DFT results

| Formula | Symmetry | Case | Functional | Remark | Result |
|---|---|---|---|---|---|
| Ba5RhAu2 | Pbam | (010) surface, 13.4 Å film | r2SCAN+SOC | - | density of states within about 0.2 eV of the Fermi level 0.794 states/eV per atom |
| monoclinic scandium(III) selenide (Sc₂Se₃) | P2₁/m, monoclinic | (010) slab, thickness t = 9.5 Å | HSE03 | - | electron affinity 4.1 eV |
| orthorhombic InGa₃P₂As₂ | Pmm2, orthorhombic | point defect Hᵢ⁰, 32-atom supercell | HSE06 | - | calculated widest gap near the Fermi level 1.188 eV; calculated gap between filled and empty levels 0.000 eV |
| orthorhombic Zr₆Sc₂Si | Immm, orthorhombic | - | HSE06 | - | volume 22 Å³ per atom |
| tetragonal V₅MnFe₄ | P4/mmm, tetragonal | (101) slab, thickness t = 11.1 Å | r2SCAN | doubtful: this method may have relaxed the cell to another structure than the given one | net moment 0.6 μB per atom |
| orthorhombic La₂Au₃Al₄Ge | C222, orthorhombic | point defect Ga(Al) (site 3 of 3), 1 out of 12 | PBEsol | - | density of states within about 0.4 eV of the Fermi level 0.408 states/eV per atom |
| monoclinic Sr₂HgO₂Br₂ | C2/m, monoclinic | - | HISS | - | calculated widest gap near the Fermi level 5.165 eV; calculated gap between filled and empty levels 5.165 eV |
| rhombohedral Sr₂AuAl | R3m, rhombohedral | point defect Al(Au)⁰, 52-atom supercell | r2SCAN | - | density of states within about 0.4 eV of the Fermi level 0.785 states/eV per atom |